Computed values

Within RPBE//rev-vdW-DF2, the reaction CO(g) → 1/2 C(s) + 1/2 CO2(g) (remark: not checked against measurements) is found to have an electronic reaction energy of -1.07 eV, a reaction free energy with each gas at 1 bar (200 °C) of -0.57 eV, a reaction free energy with each gas at 1 bar (300 °C) of -0.47 eV and a reaction free energy with each gas at 1 bar (400 °C) of -0.38 eV.

Within PW6B95-D3(BJ)//ωB97X-D3(BJ), the product complex of the gas-phase ligand exchange Pt(CH3)2(cod) + AlH3 → PtH(CH3)(cod) + AlH2(CH3) (singlet; cod: 1,5-cyclooctadiene) (remark: not checked against measurements) is found to have an enthalpy at 298 K relative to the separated reactants of -142.2 kJ/mol.

LaIn3 (space group Pm-3m) (r2SCAN structure) was studied in LAK + Boltzmann transport with a constant mean free path (remark: the same calculation in r2SCAN missed its lab check; the mean Hall coefficient's sign depends on the scattering that is assumed), where its apparent carrier density from the size of the mean Hall coefficient at 295 K equals 8.96 ×10²² cm⁻³ and its Hall mobility at 295 K per nm of mean free path equals 0.562 cm²/(V s).

Within transition-state theory on r2SCAN+rVV10, the reaction O-H* + HfCp(OMe)3 → O-Hf(C5H5)(OMe)2* + MeOH (HfCp(OMe)3 = (cyclopentadienyl)trimethoxohafnium) on a-Al2O3 with a surface OH coverage of 7.2 per nm² (10 Pa gas pressure, 1.11 nm² cell) (remark: this method missed its lab check on sticking probabilities; a lower path may exist; one patch of a glass that a learned potential made; the slab has a lower form) is found to have a Arrhenius activation energy of the reaction from the adsorbed state (250 °C) of 0.16 eV, a log10 of the prefactor of the reaction from the adsorbed state in s⁻¹ (250 °C) of 11.7, a log10 of the rate constant of the reaction from the adsorbed state in s⁻¹ (250 °C) of 10.1, a log10 of the reverse rate constant in s⁻¹ (250 °C) of 11.7 and a log10 of the reaction probability per collision (250 °C) of 0.0.

a RuAl/Hf0.5Zr0.5O2/RuAl capacitor (polar Pca2_1 (001) film, (110) electrodes, short-circuited) (film thickness 6 cation planes, chemically ordered alloy, CsCl-structured RuAl strained in-plane to match the film, atomically sharp interfaces, single-domain state, P measured from cubic fluorite) was studied in RPBE on r2SCAN+rVV10 geometries (remark: the same calculation in HSE06 missed its lab check; the film is so thin that its interfaces distort its middle), where its electron barrier (interface that the polarization points away from) equals 1.43 eV, its electron barrier (interface that the polarization points toward) equals 1.35 eV, its hole barrier (interface that the polarization points away from) equals 2.72 eV and its hole barrier (interface that the polarization points toward) equals 2.79 eV.

cubic PdSc (space group Pm-3m, #221) was studied in RPBE + Boltzmann transport with electron-phonon scattering (remark: the same calculation in r2SCAN missed its lab check on Hall coefficients for a constant mean free path; the phonons aren't converged), where its ordinary weak-field Hall coefficient at 295 K (negative if electron-like) equals -0.348 ×10⁻¹⁰ m³/C and its phonon-limited Hall mobility at 295 K equals 3.3 cm²/(V s).

A Zn atom (bonded to 4 O at 1.96 to 1.98 Å) in amorphous InGaZnO_x (In/Ga/Zn molar ratio 2/1/3) (defect-free, melt-quenched sample 1) was studied in r2SCAN with semicore states (remark: such values missed their lab check; a learned potential made the glass), where its quadrupole coupling C_Q of ⁶⁷Zn equals 34.9 MHz.

the aqueous equilibrium [Sn(H2O)5]²⁺ + NH3 ⇌ [Sn(NH3)(H2O)5]²⁺ was studied in r2SCAN-D4/SMD//B3LYP-D4 with no outer waters (remark: the same calculation in ωB97M-V/SMD missed its lab check; the method's mean absolute error on like measurements is 8.8 log units), where its log10 of the binding constant at 25 °C equals 5.6.

Within ωB97M-V/SMD//B3LYP-D4, the aqueous cleavage of the Si-O bond of Si(OH)F2-OSiH3 (a cluster model of SiO2) by F⁻ with NH4⁺ (3 further explicit waters, etchant at 1 mol/L, its parts already together, associative path) (remark: this method missed its lab check; the change with temperature is unreliable) is found to have a Gibbs energy barrier at 80 °C (largest rise from the reactants or any minimum reached first) of 62.4 kJ/mol and a log10 of the Eyring rate per bond in s⁻¹ (80 °C, 1 mol/L of preassociated etchant) of 3.6.

An O atom (bonded to 3 In; 3.72 Å from the defect) at an O vacancy (charge +2; the missing O was bonded to 2 In and 1 Ga; nearest metals In at 2.3 Å, Ga at 2.4 Å, In at 2.4 Å, In at 2.7 Å and Ga at 3.5 Å) in amorphous InGaZnO_x (In/Ga/Zn molar ratio 2/1/1) was studied in DFT-r2SCAN (remark: not checked against measurements; a learned potential made the glass; includes a lasting rearrangement of the glass; without the cell's charged background, about 0.2 eV higher per unit of positive charge; with the core hole its sign may differ), where its initial-state O 1s binding-energy shift (relative to its element's mean in the defect-free film) equals -0.28 eV and its initial-state O 1s binding-energy shift (relative to the same atom without the defect) equals 0.31 eV.

solid Mo(C5H4tBu)2Cl2 (molecular crystal, space group P21) was studied in PBE0-D4//rev-vdW-DF2 (remark: the same calculation in rev-vdW-DF2 missed its lab check on differences between like compounds), where its static sublimation energy (no vibrations) equals 147.0 kJ/mol, its sublimation enthalpy at 298 K equals 141.2 kJ/mol and its D4 dispersion part of the static sublimation energy equals 123.8 kJ/mol.

cleavage of the LaH2–H bond in gas-phase LaH3 was studied in r2SCAN-D4//ωB97X-D3(BJ) (remark: not checked against measurements), where its bond dissociation energy at 0 K equals 2.80 eV.

Within DD-r2SCAN, N at the O position next to N at the O position (N_O–N_O) in rutile SnO2 (space group P42/mnm, #136) (lowest-energy structure taken separately for each charge) (remark: not checked against measurements) is found to have a relaxation volume (charge -1, Fermi level at the valence band top) of 6.1 Å³ and a relaxation volume (charge -1, Fermi level at the conduction band bottom) of -2.5 Å³.

The reaction [C4H6O2]H* + RuO4 → [C4H6O2]ORuO2(OH)* at a full inhibitor layer of butanoic acid (bound by nPrCOOH + OH* → C4H7O2* + H2O; 0.7 per nm²) on methylated amorphous SiO2 as a model for SiOCH, with 2.8 Si–CH3 nm⁻² and 1.4 OH nm⁻² (supercell area of 1.45 nm²) was studied in ωB97M-V//r2SCAN+rVV10 (remark: not checked against measurements; one patch of a glass that a learned potential made; the slab may have a lower form), where its reaction energy (from the separated reactants to the adsorbed products) equals -2.25 eV.

Within HSE06 on r2SCAN geometries, an O atom (bonded to 1 In, 1 Ga and 1 Zn; 2.48 Å from the defect) at interstitial H (charge -1; as H on metal; nearest metals Zn at 1.6 Å, Zn at 1.7 Å, Zn at 3.0 Å, Ga at 3.1 Å and Zn at 3.2 Å) in amorphous InGaZnO4 (remark: such values missed their lab check; a learned potential made the glass; usually not the lowest form at this charge) is found to have a quadrupole coupling C_Q of ¹⁷O of 4.14 MHz.

The reaction Si-O + HF → Si-F + H-O of one molecule with one Si-O bond in amorphous SiOₓ with x = 1.75 (modelled as Si40O70) (at one 1.62 Å bond picked as typical, with the attacked Si bonded to 4 O, and the leaving O to 2 Si at an angle of 135° to the bond) was studied in rev-vdW-DF2 on r2SCAN+rVV10 geometries (remark: the same calculation in r2SCAN+rVV10 missed its lab check on reaction energies; the glass is a bond-switching model; the attacked bond doesn't fully break), where its reaction energy (from the free gas and the empty glass, negative if favourable) equals 0.72 eV.

the second transition state in the aqueous cleavage of the Si-C bond of SiF3-CH3 (a cluster model of a low-k organosilicate) by acid hydrolysis with H3O⁺ (4 further explicit waters, etchant at 1 mol/L, associative path; at this point: Si-O forms, Si-C breaks and H transfer) was studied in B3LYP-D4/C-PCM, where its Si-C distance (bond to the leaving group) equals 2.022 Å, its magnitude of the imaginary frequency equals 1118 cm-1, its Si-O distance (forming bond) equals 3.086 Å and its angle between the forming bond and the bond to the leaving group equals 58 degrees.

an O vacancy with added NH near the interface of amorphous HfO2 on amorphous In2O3 (depth in a-In2O3 = 1.3 Å, relative to interface 1) was studied in DFT-r2SCAN (remark: one site in one model; a nearby site is lower; a lower state of another sort isn't counted; a lower structure may be missing; the passivant doesn't stay bonded at the defect; includes a wider rearrangement of the stack; not checked against measurements), where its passivation reaction energy (negative if exothermic) exchanging atoms with N2 molecules and H2 molecules (Fermi level at mid-gap of amorphous In2O3) equals 0.99 eV and its passivation reaction energy (negative if exothermic) from NH3, releasing H2 (Fermi level at mid-gap of amorphous In2O3) equals 1.98 eV.

initially bare W(110), after adsorbing 4.7 Cl per nm² (0.85 nm² cell) was studied in r2SCAN+rVV10 (remark: from a provisional projection), where its mean ICOHP of the intact back bonds to W before the modification (surface W bonded to 1 Cl of the added atoms) equals -2.60 eV and its mean ICOHP of the intact back bonds to W after the modification (surface W bonded to 1 Cl of the added atoms) equals -2.50 eV.

Within DFT-HSE06, Zn at the Ga position (Zn_Ga) in beta-Ga2O3 (space group C2/m, #12) (charge +1, spin 1, on the Ga site with 4 O at a mean 1.84 Å, about Cs symmetry, nucleus: O with 3 Ga at 1.87 to 2.03 Å, 2.37 Å from the atom with the most spin, mean of 2 alike) is found to have a principal ¹⁷O hyperfine value (smallest in size) of -7.29 MHz, a principal ¹⁷O hyperfine value (middle in size) of -7.41 MHz, a principal ¹⁷O hyperfine value (largest in size) of -67.1 MHz and a core-polarization part of the isotropic ¹⁷O hyperfine coupling of 17.0 MHz.

Within DD-RSH-CAM, In on Sb's site in orthorhombic Sb2Se3 (space group Pnma) (on the 4c site with 5 Se neighbours at a mean 2.84 Å) is found to have a distance from the In atom to its nearest neighbour, Se (charge 0) of 2.60 Å, a displacement of the In atom from the lattice site (charge 0) of 0.43 Å, a distance from the In atom to its nearest neighbour, Se (charge -2) of 2.93 Å and a displacement of the In atom from the lattice site (charge -2) of 0.46 Å.

Within detailed balance with unit sticking on RPBE//rev-vdW-DF2, the AlH2(acetylacetonato) adsorbate on Al/Ir-terminated IrAl(110) (acac: acetylacetonate) (remark: the same calculation in rev-vdW-DF2 missed its lab check on binding energies; a bond is so stretched that an adsorbate may be little more than its pieces) is found to have a log10 of the desorption rate constant in s⁻¹ (200 °C) of -11.2, a log10 of the desorption rate constant in s⁻¹ (300 °C) of -6.2 and a log10 of the desorption rate constant in s⁻¹ (400 °C) of -2.7.

Within rev-vdW-DF2, a 1T-HfS2-monolayer-supported Au5 cluster (no chemical reaction with the support) (remark: the same calculation in r2SCAN+rVV10 missed its lab check; the flat form isn't level) is found to have an energy of the heaped or upright form less the flat-lying form of -0.58 eV.

Within HISS, the C vacancy next to As at the Si position (V_C–As_Si) in 4H-SiC (hh configuration (C at an h site, Si at an h site), magnetic moment 1 μB in charge state +2 and 0 μB in charge state +1) (remark: such values missed their lab check) is found to have a relaxation energy (charge +2, from the geometry of charge +1) of 0.50 eV, a Huang Rhys factor (charge +2, from the geometry of charge +1) of 11, an effective phonon energy (charge +2, along the +2/+1 configuration coordinate) of 38 meV, a relaxation energy (charge +1, from the geometry of charge +2) of 0.49 eV, a Huang Rhys factor (charge +1, from the geometry of charge +2) of 11 and an effective phonon energy (charge +1, along the +2/+1 configuration coordinate) of 40 meV.